Computed values

At the HSE06-D3(BJ)//r2SCAN+rVV10 level, the reaction MoCl5 → MoCl4* + Cl* at a full inhibitor layer of hexanethiol (bound by HexSH + OH* → C6H13S* + H2O; 4.5 per nm²), less one molecule per cell, on amorphous Al$_{2}$O$_{3}$ with 7.2 OH per 100 Å² of surface (slab cell with a surface area of 1.11 nm²) (remark: not checked against measurements; in the adsorbed product the ligand only bridges to the surface; its electronic state is in doubt; one patch of a glass that a learned potential made; the slab has a lower form) shows a reaction energy with the products still adsorbed, referenced to the separated reactants of -0.46 eV.